{"formula": "As4 Ni2 Pd2 Ti1 Zr2", "sg": "Pm", "case": "biaxially strained by +3% in the (001) plane", "xc": "r²SCAN", "spectral reflectance at 589 nm [%]": 50.23, "optical constant n at 589 nm": 3.512, "extinction coefficient κ (λ = 589 nm)": 2.805, "optical constant n at 193 nm": 1.807, "extinction coefficient κ (λ = 193 nm)": 2.022}
{"formula": "Fe6 Mo1 Ti5", "sg": "Immm", "xc": "SevenNet-l3i5 (machine-learned potential)", "remark": "without LO-TO splitting", "highest phonon wavenumber at q = 0 (without LO–TO splitting) [1/cm]": 276}
{"formula": "Cd1 Cu3 Pd1", "sg": "C2/c", "xc": "r²SCAN", "electronic DOS in a window of about ±0.2 eV centered on the Fermi energy [states/eV per atom]": 0.292}
{"formula": "Pd2 Si1", "sg": "I4/mmm", "case": "+3.38% [100]/[001] shear strain", "xc": "HSE06", "remark": "doubtful", "mean carrier speed at the Fermi energy [10⁵ m/s]": 10.16}
{"formula": "Cs1 La1 Te2", "sg": "P63/mmc", "case": "lattice fixed to that of CsEuTe2", "xc": "HSE06", "calculated smallest valence-to-conduction band gap at the same k-point [eV]": 2.564}
{"formula": "cubic antiperovskite Sr3SnO", "case": "+1.5% [110]/[001] shear strain", "xc": "MACE-MPA-0+D3(BJ) (machine-learned potential)", "strain energy [meV atom⁻¹]": 0.825, "shear component of the stress tensor [GPa]": 0.663}
{"formula": "Bi5 Co5 V4", "sg": "I-4", "case": "lattice fixed to that of V4Co5Sb5", "xc": "PBEsol", "harmonic mean of the directional hole effective masses [m_0]": 1.697}
{"formula": "Mn2CoGe", "sg": "F-43m", "case": "at 12 GPa", "xc": "SevenNet-l3i5 (machine-learned potential)", "volume per atom [A^3/atom]": 11.1}
{"formula": "Mo2 Ni1", "sg": "I4/mcm", "xc": "HSE06", "electronic DOS in a window of about ±0.2 eV centered on the Fermi energy [states/eV per atom]": 0.680}
{"formula": "Sc4Bi3Se", "sg": "Cmmm", "case": "at 4.5 GPa", "xc": "r²SCAN", "volume per atom [A^3/atom]": 24.1}
{"formula": "HfSi4C4Sn", "sg": "Cm", "case": "+3% biaxial strain in the (001) plane", "xc": "r²SCAN", "volume per atom [A^3/atom]": 14.4}
{"formula": "Ca2Pd4AgSb3", "sg": "P-4m2", "xc": "PET-OMat-S (machine-learned potential)", "G_VRH [GPa]": 13.21, "Hill Young's modulus E_H [GPa]": 37.54, "elastic tensor component C11 [GPa]": 97.73, "elastic tensor component C12 [GPa]": 56.45, "elastic tensor component C13 [GPa]": 79.17, "elastic tensor component C33 [GPa]": 114.5}
{"formula": "Cl6 Hf2 Rb1", "sg": "P-31m", "xc": "LDA", "E_f [eV/atom]": -1.81}
{"formula": "Ge1 La1 Ru2 Si1", "sg": "I4mm", "case": "biaxially strained by +0.75% in the (001) plane", "xc": "HLE17", "electronic DOS in a window of about ±0.2 eV centered on the Fermi energy [states/eV per atom]": 0.540}
{"formula": "Au2 Bi2 O4 Se2 Zr1", "sg": "I4/mmm", "xc": "r2SCAN+D3(BJ)", "harmonic mean of the directional hole effective masses [m_0]": 0.507}
{"formula": "Al2 Co3", "sg": "R-3m", "case": "uniaxial strain ∥ [0001]: -1.6%", "xc": "EAM (force field)", "strain energy [meV atom⁻¹]": 1.234, "axial stress under uniaxial loading (tensile positive) [GPa]": -1.767}